First-principles data

Calculations on interstitial H in HfZrO4 (Pc) (polar orthorhombic phase, Hf and Zr in alternate (001) planes, charge 0, spin 1/2, about C1 symmetry, nucleus: Hf with 7 O at 2.04 to 2.31 Å and 1 H at 2.41 Å, 3.37 Å from the atom with the most spin) with DD-PBE0 on HSE06 geometries (remark: hardly checked against measurements for such a metal; this charge is never the stable one; the isotropic part lacks core polarization) yield an isotropic hyperfine coupling constant of ¹⁷⁷Hf of -9.14 MHz and a ¹⁷⁷Hf anisotropic hyperfine parameter b (A∥ = a + 2b) of 1.24 MHz.
Calculations on Si replacing Hf in ferroelectric orthorhombic HfO2 (charge +1, spin 1/2, about C1 symmetry, nucleus: Hf with 7 O at 2.00 to 2.72 Å, 2.72 Å from the atom with the most spin) with HSE06 hybrid DFT (remark: the electron may be partly the host's own; the isotropic part lacks core polarization) yield an isotropic hyperfine coupling constant of ¹⁷⁷Hf of -4.92 MHz and a ¹⁷⁷Hf anisotropic hyperfine parameter b (A∥ = a + 2b) of 0.21 MHz.